DFT results

According to r2SCAN-D4/SMD//B3LYP-D4, the aqueous cleavage of the In-O bond of In(OH)2(H2O)-OGa(OH)2(H2O) (a cluster model of an oxide of In, Ga, Zn or Sn, such as IGZO or ITO) by HF with H3O⁺ (pathway with the new ligand coordinating to the metal first, 3 additional explicit waters, preformed etchant complex at 1 mol/L) (remark: this method missed its lab check; the metal has fewer neighbors than in many solids, so may react far more easily than its film; the metal may hold too few waters; ωB97M-V's barriers on metals are below measured ones; forms with a further bridge, which can be much lower, were left out) has a Gibbs energy of activation at 25 °C taken as the largest increase from the reactants or any preceding minimum of 50.1 kJ mol⁻¹ and a lg(k/s⁻¹) per bond from Eyring theory at 25 °C and c(preassociated etchant) = 1 mol/L of 4.0.